{"formula": "K₂BaCdBiSb", "sg": "Pmc2₁", "xc": "r²SCAN+rVV10 shifted to the HSE06 gap", "RI at 589 nm (along a)": 4.20, "index of refraction for b-polarized light (589 nm)": 3.81, "refractive index along the c axis at 589 nm": 3.69}
{"formula": "RhPd₂PtGe₂", "sg": "Pmc2₁", "xc": "r2SCAN", "calculated Eg (with SOC) [eV]": 0.00}
{"formula": "BaMg₆Ga₂", "sg": "P4/mmm", "xc": "r2SCAN", "imaginary part of the interband dielectric function at 3 eV": 9.8, "imaginary part of the interband dielectric function at 5 eV": 1.9}
{"formula": "RhPt₁₂In₃", "sg": "P4/mmm", "xc": "r2SCAN", "principal component of the electric field gradient at the rhodium site [×10²¹ V/m²]": 1.08, "η of the EFG at Rh": 0.00}
{"formula": "CeYCu₂Si₂", "sg": "P3̄m1", "xc": "r2SCAN", "principal component of the electric field gradient at the yttrium site [×10²¹ V/m²]": -1.70, "η of the EFG at Y": 0.00, "principal component of the electric field gradient at the copper site [×10²¹ V/m²]": 7.61, "η of the EFG at Cu": 0.00, "absolute value of the nuclear quadrupole coupling constant of copper [MHz]": 40.5, "highest ν_NQR(Cu) [MHz]": 20.2}
{"formula": "Fr₂Li₂P₂S₆", "sg": "C2/m", "xc": "r²SCAN+rVV10", "hole effective mass along the b axis [m_e]": 0.89, "mh at 4° to the (001) plane normal [m_e]": 2.3, "hole effective mass at 4° from the a axis [m_e]": 25}
{"formula": "Ti4Co3Zn", "sg": "Pmmm", "xc": "r2SCAN", "elastic constant C11 [GPa]": 230, "elastic constant C12 [GPa]": 107, "elastic constant C13 [GPa]": 101, "elastic constant C22 [GPa]": 268, "elastic constant C23 [GPa]": 69.4, "elastic constant C33 [GPa]": 275}
{"formula": "Yb₈Cl₁₇", "sg": "C2/c", "xc": "r2SCAN", "net magnetic moment μ [μB/atom]": 0.04}
{"formula": "KGa", "sg": "Pnma", "xc": "r2SCAN", "remark": "metallic, and in good metals electrons carry most of the heat", "B/G": 2.13, "vl [km s⁻¹]": 3.27, "transverse sound velocity [km s⁻¹]": 1.76, "average sound velocity [km s⁻¹]": 1.96, "Debye characteristic temperature [K]": 177, "minimum lattice thermal conductivity [W/mK]": 0.35}
{"formula": "CaLaMg₂Co", "sg": "P4/mmm", "xc": "r2SCAN", "mean Bader charge on calcium atoms [e]": 1.12, "mean Bader charge on lanthanum atoms [e]": 0.75, "mean Bader charge on magnesium atoms [e]": 0.69, "mean Bader charge on cobalt atoms [e]": -3.25}
{"formula": "La₃Zn₂Si₂", "sg": "C2/m", "xc": "r2SCAN", "⟨V_Bader⟩(La) [Å³]": 24.4, "⟨V_Bader⟩(Zn) [Å³]": 21.6, "⟨V_Bader⟩(Si) [Å³]": 26.7}
{"formula": "GaCrAsO₆", "sg": "P4₂nm", "xc": "r²SCAN+U", "saturation magnetic polarisation Js [T]": 0.27}
{"formula": "triniobium octabromide (Nb₃Br₈)", "sg": "R3̄m", "xc": "r²SCAN+rVV10", "m* of holes parallel to the (001) plane [m_e]": 7.7, "hole effective mass along [001] [m_e]": 3.8}
{"formula": "NaPbO(AsO₄)", "sg": "C2/c", "xc": "r²SCAN shifted to the HSE06 gap", "optical absorption edge at 1 μm⁻¹ (direct transitions only) [eV]": 3.32, "calculated absorption onset relative to the band gap [eV]": 0.51, "optical absorption edge at 10 μm⁻¹ (direct transitions only) [eV]": 3.98, "absorption coefficient at 589 nm from direct transitions [per μm]": 0.00, "ideal solar conversion efficiency of a 0.5 micron thick PV cell without phonon-assisted absorption [%]": 1.8}
{"formula": "Sr₃ScTi₂O₉", "sg": "P3̄m1", "xc": "r2SCAN", "optical reflectivity R at 450 nm [%]": 15, "optical reflectivity R at 550 nm [%]": 12, "optical reflectivity R at 633 nm [%]": 11, "optical reflectivity R at 650 nm [%]": 10}
{"formula": "Y₅Au₂Sn", "sg": "I4/mcm", "xc": "r2SCAN", "optical absorption per unit volume of a small spherical particle in water between 400 and 700 nm [μm²/μm³]": 24, "optical absorption per unit volume of a small spherical particle in water between 700 and 1350 nm [μm²/μm³]": 6.6}